DFT results

| crystal | symmetry | system | method | remark | maximum zone-center phonon frequency (no LO-TO splitting) [cm-1] |
|---|---|---|---|---|---|
| CGeSi4 | No. 8 | - | DFT-PBEsol | without LO-TO splitting | 723 |
| Ga4AsPSb2 | No. 82 | +1% uniaxial strain along [100] | DFT-HSE06 | without LO-TO splitting | 343 |